Simulation summary

* α-cristobalite SiO2(101) with 4.9 single silanols per nm², etch step (*O)3SiF + HF(g) + H2O(g) → (*O)2SiF2 + *OH + H2O(g) (HF breaking the Si-O back bond, with H2O as the proton's relay; biaxially strained by -2%), 1.57 nm² cell: HSE06-D3(BJ)//r2SCAN+rVV10 with a ωB97M-V cluster correction (remark: not checked against measurements) energy of co-adsorption of both molecules prior to reaction (exothermic negative) -1.19 eV, net energy change from isolated reactants to isolated products 0.29 eV, final-state energy relative to the separated reactants (products still adsorbed) -0.40 eV